DFT results

orthorhombic Hf₂WTiO₈ (Imm2, no. 44) by BLYP -> electronic density of states near the Fermi level (within about 0.4 eV) 0.368 states/eV per atom, spin polarisation of the electronic states near the Fermi level 51.94 %, maximum atom-resolved spin moment 1.214 Bohr magnetons
triclinic Ta₅Cu₄Ge₄ (P1̄, no. 2), zirconium atom occupying a tantalum lattice site (11-fold site), 1-in-10 replacement by HSE06 hybrid DFT (remark: doubtful: it includes the strain energy of another functional's geometry) -> ΔE_sub -0.95 eV
rhombohedral Al₄C₃, vanadium atom occupying an aluminum lattice site (4-fold site), 1-in-36 replacement by r2SCAN meta-GGA -> total spin moment m_s of the cell 2 Bohr magnetons, maximum atom-resolved spin moment 1.391 Bohr magnetons
trigonal ordered Ba₀.₅Sr₀.₅PtGa(112̄0) (P3̄m1, no. 164), t_film = 10.9 Å by r2SCAN meta-GGA -> computed bandgap energy 0.00 eV
AgCu2O4 (C2/c), Cd substituting for Cu, 1 in 8 by N12 (remark: doubtful: it includes the strain energy of another functional's geometry) -> ΔE_sub 0.20 eV
cubic KNa₂P (Fm3̄m, no. 225) by HSE06 hybrid DFT -> a 7.192 Å, D_calc 2.072 g/cc, mean nearest-neighbour (NN) spacing 3.114 Å, shortest interatomic distance d_min 3.114 Å
orthorhombic MgScGaSe₄ (P222, no. 16) by r2SCAN meta-GGA -> E_f -1.24 eV atom⁻¹
zinc-blende BeS (F-43m), Br substituting for S, 3.7% Br by r2SCAN meta-GGA -> a 4.881 Å, average distance from the dopant site to its 4 nearest neighbors 2.360 Å, relative change in mean atomic volume 0.772 %
tetragonal Ti₅Nb₂Au (I4/mmm, no. 139), neutral titanium vacancy (next to 8 Ti), supercell size: 32 atoms, reference: pure elements by DFT (PBEsol) -> defect formation enthalpy ΔH_f 1.37 eV
orthorhombic MnB₄(010) (Pnnm, no. 58), t_film = 8.0 Å by mBEEF (remark: doubtful) -> electron work function 5.97 eV
monoclinic Sc₃InAl₂N₆ (Cm, no. 8), neutral indium antisite on the aluminum site (5-fold site), supercell size: 36 atoms, reference: pure elements by DFT (PBEsol) -> defect formation enthalpy ΔH_f 3.00 eV
monoclinic K₂CdGeSeS₃ (Cm, no. 8) by B3LYP -> computed bandgap energy 3.82 eV
Ti3Ta4SiC4 (P3m1), Mo substituting for Ta (site 1 of 4), 1 in 16 by r2SCAN meta-GGA -> a 3.080 Å, unit cell dimension c 18.72 Å, average distance from the dopant site to its 12 nearest neighbors 3.029 Å, relative change in mean atomic volume -0.445 %
tetragonal ordered Sn₀.₅Ge₀.₅O (P4/nmm, no. 129), neutral hydrogen in an interstitial position, supercell size: 32 atoms, reference: pure elements by PET-OMat-S (machine-learned potential) (remark: doubtful: it includes the strain energy of another functional's geometry) -> defect formation enthalpy ΔH_f 0.58 eV
HfTaS₂Se₂, vanadium atom occupying a hafnium lattice site in a sheet, 1-in-6 replacement by r2SCAN+rVV10 -> computed E_gap (HOMO-LUMO) 0.158 eV
Hf4CN3 (P4/mmm) by SevenNet-0 (machine-learned potential) -> isotropic shear modulus μ (Hill approximation) 108.5 GPa, polycrystalline Young's modulus (Hill) 284.3 GPa, elastic constant C11 390.3 GPa, elastic constant C12 219.1 GPa, elastic constant C13 141.4 GPa, elastic constant C33 460.0 GPa
triclinic RbSb₂Se₄(001) (P1̄, no. 2), t_film = 9.3 Å by HSE06 hybrid DFT -> computed lowest direct band-gap energy E_dir 2.438 eV
pyrite-type PtO₂(001), t_film = 12.3 Å by r2SCAN meta-GGA -> electron affinity χ 6.55 eV
orthorhombic MnFe₂Ga (Immm, no. 71) by HSE06 hybrid DFT (remark: doubtful: it includes the strain energy of another functional's geometry) -> E_f -0.02 eV atom⁻¹
monoclinic ordered Al₀.₅Ga₁.₅Se₂Te₀.₅S₀.₅ (Pm, no. 6) by GW (G0W0@r2SCAN) -> computed bandgap energy 3.16 eV
Zr3VIn2C2 (P3m1), (11-20) surface, 6.5 Å film by DFT (PBEsol) -> electronic density of states near the Fermi level (within about 0.2 eV) 0.726 states/eV per atom
rhombohedral MgCo₄Ga₃ (R3̄m, no. 166) by DFT (PBEsol) -> electronic density of states near the Fermi level (within about 0.4 eV) 0.523 states/eV per atom
monoclinic Sc₄GeTe₄(110) (C2/m, no. 12), t_film = 11.3 Å by r2SCAN meta-GGA -> electron affinity χ 4.21 eV
tetragonal Au₄Al(110) (I4/m, no. 87), t_film = 10.2 Å by DFT (PBEsol) -> electron work function 5.20 eV